| crystal | space group | system | theory | calculated Kane energy at the minimum direct band gap [eV] |
|---|---|---|---|---|
| tetragonal SnClF | #129 | - | r²SCAN+rVV10 | 0.00 |
| tetragonal KAlH2F2 | #123 | gap: HSE06, wavelength: 589, thickness: 500 | r²SCAN+rVV10 | 4.37 |
| orthorhombic CsAu | #62 | - | r²SCAN+rVV10 | 0.31 |
| rhombohedral BaSrNI | #166 | - | r²SCAN+rVV10 | 0.03 |
| monoclinic As2P2S4 | #15 | - | r²SCAN | 0.35 |
| tetragonal Rb2TeI2Cl4 | #139 | - | r²SCAN+rVV10 | 2.51 |
| trigonal Zn3Mo4S8Cl6 | #149 | - | r²SCAN+rVV10 | 2.83 |
| orthorhombic Sr5Hg7Ti12O36 | #44 | - | r²SCAN | 0.19 |